pristine Ru(0001), reaction Ru(chd)(CO)3 → C9H7O3Ru* + H* (by C-H scission; Ru(chd)(CO)3 = tricarbonyl(1,3-cyclohexadiene)ruthenium) at a full inhibitor layer of butanal (bound by butanal → C4H7O* + ½ H2; 3.8 per nm²), less one molecule per cell,, simulation cell cross-section 1.57 nm² by r²SCAN+rVV10 (remark: an unconfirmed saddle; the inhibitors move aside, over an unknown barrier) -> qB(reacting Ru, TS) from Bader charge analysis 0.12 e, qB(reacting C, TS) from Bader charge analysis -0.23 e, qB(reacting H, TS) from Bader charge analysis -0.02 e